Calculated properties

At the HSE06 (partly with r²SCAN force constants) + T-matrix and Boltzmann transport level, an interstitial As atom in 3C-carborundum (F-43m, No. 216) (defect conc. 1E20/cm3, q = +1, 2 unpaired e⁻, excl. free-carrier scattering) (remark: the same calculation in r2SCAN missed its lab check on dopants that give free carriers; the defect's scattering is probably a little low; leaves out scattering by the defect's spin or reorientation; may not be converged in the phonon mesh; rough, as a distortion around the defect is nearly unstable) shows a reduction of the lattice thermal conductivity at 300 K of 72 % and an added thermal resistivity at 300 K of 4.8 m K/kW.